Simulation summary

YMg(100) [Pm-3m] on CaP(10-10) [P-62m] by r2SCAN+rVV10 (remark: this method failed a lab check: work of separation) -> work of separation 1.63 J/m^2
Sn(100) on top of zircon-structured HfSiO4(100) by r2SCAN+rVV10 (remark: this method failed a lab check: a work of adhesion's change between two substrates) -> work of separation 0.700 J/m^2, adhesion work (no more than twice the surface energy of the metal) 0.696 J/m^2, θc 80.1 °
SrTe(100) [Fm-3m] on MgO(100) [Fm-3m] by r2SCAN+rVV10 -> work of separation 0.411 J/m^2, minimum interfacial distance 2.73 Å, interfacial dipole 0.721 eV
Rh(111) on top of HfO2(110) (polar orthorhombic hafnia type) by r2SCAN+rVV10 (remark: this method failed a lab check: a work of adhesion's change between two substrates) -> work of separation 1.86 J/m^2, adhesion work (no more than twice the surface energy of the metal) 1.86 J/m^2, θc 108 °
SiO2(001) [P41212] on SnO2(100) [P42/mnm] by r2SCAN+rVV10 -> work of separation 2.05 J/m^2, minimum interfacial distance 1.67 Å, interfacial dipole 3.73 eV
F-43m Li2AgSb(100) on P42/mnm SnO2(110), fit 2 by r2SCAN+rVV10 -> work of separation 1.68 J/m^2, minimum interfacial distance 1.88 Å, interfacial dipole -2.94 eV
MgPd(100) [Pm-3m] on HoS(100) [Fm-3m], lattice match 2 by r2SCAN+rVV10 -> work of separation 2.14 J/m^2, minimum interfacial distance 2.66 Å, contact potential difference Φ(film) − Φ(substrate) 2.37 eV
ScGe2(010) [Cmcm] on Pt(100) [Fm-3m] by r2SCAN+rVV10 -> work of separation 4.75 J/m^2, minimum interfacial distance 2.54 Å, contact potential difference Φ(film) − Φ(substrate) -0.744 eV
TbHg(100) [Pm-3m] on ThN(100) [Fm-3m] by r2SCAN+rVV10 -> work of separation 2.80 J/m^2, minimum interfacial distance 2.34 Å, contact potential difference Φ(film) − Φ(substrate) 0.861 eV
AgIn5Se8(001) [P-42m] on SrSnO3(010) [Pnma] by r2SCAN+rVV10 -> work of separation 0.692 J/m^2, minimum interfacial distance 2.23 Å, interfacial dipole -0.361 eV
Ga2Se3(010) [Cc] on MgGeP2(110) [I-42d] by r2SCAN+rVV10 -> work of separation 1.32 J/m^2, minimum interfacial distance 2.29 Å, interfacial dipole -0.314 eV
CdBr2(0001) [P63mc] [4H polytype] on MgBr2(0001) [P-3m1] by r2SCAN+rVV10 -> work of separation 0.212 J/m^2, minimum interfacial distance 3.92 Å, interfacial dipole 0.0442 eV
NbB(111) [Cmcm] on Zn2PN3(100) [Cmc21] by r2SCAN+rVV10 (remark: this method failed a lab check: work of separation) -> work of separation 1.88 J/m^2
GaSb(110) [F-43m] on CuInTe2(110) [I-42d] by r2SCAN+rVV10 -> work of separation 1.10 J/m^2, minimum interfacial distance 2.53 Å, interfacial dipole -0.0286 eV
YZn(110) [Pm-3m] on Co2FeGa(110) [Fm-3m] by r2SCAN+rVV10 -> work of separation 3.09 J/m^2, minimum interfacial distance 2.40 Å, contact potential difference Φ(film) − Φ(substrate) -1.04 eV
Pt3Si(10-1) [C2/m] on La2O3(110) [Ia-3] by r2SCAN+rVV10 (remark: this method failed a lab check: work of separation) -> work of separation 1.81 J/m^2